{"compound": "intermetallic TaPd", "space_group": "#221", "method": "HISS", "density of states within about 0.2 eV of the Fermi energy [states/eV per atom]": 1.170, "mean carrier speed at the Fermi energy [10⁵ m/s]": 4.204, "total energy with respect to the P4/nmm structure [meV atom⁻¹]": 535.6}
{"compound": "RaNiCl6 (radium nickel chloride)", "space_group": "#166", "method": "r²SCANh", "calculated energy gap [eV]": 1.0}
{"compound": "intermetallic MgYRh2Ga2", "space_group": "#164", "method": "MACE-MPA-0 (machine-learned potential)", "formation energy per atom [eV/atom]": -0.7}
{"compound": "36H-silicon carbide", "space_group": "#156", "system": "[0001]–[11-20] shear strain: +4.5%", "method": "DD-RSH-CAM", "calculated energy gap [eV]": 2.6, "experiment": "unstrained SiC (6H, P63mc): band gap 3.05 eV (298 K)"}
{"compound": "VZrInAl", "space_group": "P4mm", "method": "r2SCAN meta-GGA", "formation energy per atom [eV/atom]": -0.2}
{"compound": "PbZrO3 (lead zirconate)", "space_group": "#148", "system": "uniaxially strained by +1.5% along [0001]", "method": "N12-SX", "calculated energy gap [eV]": 4.0}
{"compound": "intermetallic MnPtNi2", "space_group": "#123", "method": "DFT-LDA", "remark": "doubtful", "mean carrier speed at the Fermi energy [10⁵ m/s]": 2.247}
{"compound": "intermetallic YbCoIn2", "space_group": "#63", "method": "DFT (PBEsol)", "mean atomic volume [Å³/atom]": 20}
{"compound": "intermetallic CuNi", "space_group": "#51", "system": "in the CuPt lattice", "method": "DFT-LDA", "density of states within about 0.2 eV of the Fermi energy [states/eV per atom]": 1.664, "mean carrier speed at the Fermi energy [10⁵ m/s]": 1.540, "spin polarization near the Fermi level [%]": -63.66, "max. atomic spin moment ms [μ_B]": 0.332}
{"compound": "Ca3Ni7SiGe", "space_group": "R3m", "method": "HSE06 hybrid DFT", "calculated energy gap [eV]": 0.0}
{"compound": "CaTlInPbBr6", "space_group": "R3", "method": "PET-OMat-S (machine-learned potential)", "mean atomic volume [Å³/atom]": 38}
{"compound": "intermetallic TiTcPtAl", "space_group": "#216", "method": "WC", "formation energy per atom [eV/atom]": -0.8}
{"compound": "intermetallic AuIn2", "space_group": "#62", "system": "+2% (010) biaxial strain", "method": "r2SCAN meta-GGA", "a-axis length [Å]": 7.670, "lattice constant b [Å]": 4.069, "unit cell dimension c [Å]": 8.788, "theoretical density [g/cc]": 10.33, "mean NN distance [Å]": 2.848, "shortest In–neighbor distance in the first coordination shell [Å]": 2.770, "experiment": "unstrained AuIn2 (Fm-3m): density 10.3 g/cm³"}
{"compound": "Nb3W2Mo3", "space_group": "Immm", "system": "-1% biaxial strain in the (001) plane", "method": "DFT (PBEsol)", "mean atomic volume [Å³/atom]": 16}
{"compound": "C16H4Br4N4", "space_group": "#2", "system": "+2.4% (100) biaxial strain", "method": "HSE06+D3", "a-axis length [Å]": 5.906, "lattice constant b [Å]": 6.228, "unit cell dimension c [Å]": 11.63, "theoretical density [g/cc]": 2.325, "mean NN distance [Å]": 1.339, "shortest Br–neighbor distance in the first coordination shell [Å]": 1.873}
{"compound": "Pt2AlSi (platinum aluminum silicide)", "space_group": "#11", "method": "MACE-MPA-0 (machine-learned potential)", "remark": "without LO-TO splitting", "highest optical phonon frequency at Γ [cm-1]": 353}
{"compound": "CsVCl3 (cesium vanadium trichloride)", "space_group": "#194", "system": "+0.5% (0001) biaxial strain", "method": "HSE06 hybrid DFT", "remark": "doubtful: the run may have ended in a false, metastable or unconverged electronic or spin state", "calculated energy gap [eV]": 0.0}
{"compound": "Li2MoF6 (lithium hexafluoromolybdate(IV))", "space_group": "#149", "system": "-1.5% (0001) biaxial strain", "method": "r2SCAN meta-GGA", "calculated energy gap [eV]": 0.5}
{"compound": "KSnH (potassium tin hydride)", "space_group": "#11", "method": "BEEF-vdW", "direction-averaged hole mass mh (harmonic mean) [mₑ]": 0.329, "G_VRH [GPa]": 8.62, "aggregate Young's modulus Y (VRH) [GPa]": 21.57, "VRH Poisson's ratio": 0.251, "polycrystalline longitudinal sound velocity [km/s]": 2.949}
{"compound": "WCoPt2", "space_group": "I4/mmm", "system": "spins alternating (110) planes", "method": "DFT (PBEsol)", "theoretical density [g/cc]": 18.99, "mean NN distance [Å]": 2.666}
{"compound": "AgPtB", "space_group": "P-3m1", "system": "-3% uniaxial strain along [11-20]", "method": "r2SCAN meta-GGA", "mean atomic volume [Å³/atom]": 13}
{"compound": "Ba2Fe2OSe2H2", "space_group": "#139", "method": "r2SCAN meta-GGA", "transverse elastic wave velocity in the polycrystal [km/s]": 2.474, "Debye temperature from elastic wave velocities [K]": 307.1}
{"compound": "intermetallic LiSc4Ru2", "space_group": "#166", "method": "r2SCAN meta-GGA", "remark": "without LO-TO splitting", "highest optical phonon frequency at Γ [cm-1]": 406}
{"compound": "LuYAsSb", "space_group": "#160", "method": "HSE06 hybrid DFT", "bulk modulus B [GPa]": 73}